First-principles data

r2SCAN + Boltzmann transport with a constant mean free path predicts that hexagonal ScPdGe (P-62m) (cell and coordinates from the r²SCAN meta-GGA) (remark: this method missed its lab check; the bands' parts of the mean Hall coefficient nearly cancel, so unequal scattering could change even its sign) has a Hall carrier concentration n_H at 295 K (from the magnitude of the mean R_H) of 12.1 ×10²² cm⁻³ and a carrier Hall mobility normalised to a mean free path of 1 nm at 295 K of 0.353 cm² V⁻¹ s⁻¹.
HSE06 + Boltzmann transport with a constant mean free path predicts that monoclinic Y5Ir2 (C2/c) (structure optimized with r2SCAN, axes chosen so that a > c > b) (remark: the same calculation in r2SCAN missed its lab check) has a Hall carrier concentration n_H at 295 K (from the magnitude of the mean R_H) of 5.04 ×10²² cm⁻³ and a carrier Hall mobility normalised to a mean free path of 1 nm at 295 K of 0.327 cm² V⁻¹ s⁻¹.
PBEsol + Boltzmann transport with a constant mean free path predicts that tetragonal SrAg2Si2 (I4/mmm) (cell and coordinates from the r²SCAN meta-GGA) (remark: the same calculation in r2SCAN missed its lab check) has a Hall carrier concentration n_H at 295 K (from the magnitude of the mean R_H) of 12.4 ×10²² cm⁻³ and a carrier Hall mobility normalised to a mean free path of 1 nm at 295 K of 0.327 cm² V⁻¹ s⁻¹.
LAK + Boltzmann transport with a constant mean free path predicts that Y2Pt (Pnma) (r2SCAN structure, axes b < a < c) (remark: the same calculation in r2SCAN missed its lab check; so anisotropic that a polycrystal's value can lie far from the mean) has a Hall carrier concentration n_H at 295 K (from the magnitude of the mean R_H) of 5.36 ×10²² cm⁻³ and a carrier Hall mobility normalised to a mean free path of 1 nm at 295 K of 0.526 cm² V⁻¹ s⁻¹.